Calculated properties

At the DD-r2SCANH+SOC level, FrCs4HBr4 [#87] (uniaxial ε_[100] = +3%, ε⊥ = 0) shows a calculated band gap of 5.46 eV. At the MGGAC level, NbNiGa [#216] shows a calculated band gap of 0.18 eV.